{"compound": "MgZnSnGeO₆", "space_group": "No. 146", "method": "GGA-PBE", "remark": "doubtful: it includes the strain energy of another functional's geometry", "alloy formation enthalpy from the R3 parent compounds MgZnGe₂O₆ and MgZnSn₂O₆ [meV per atom]": 6.960}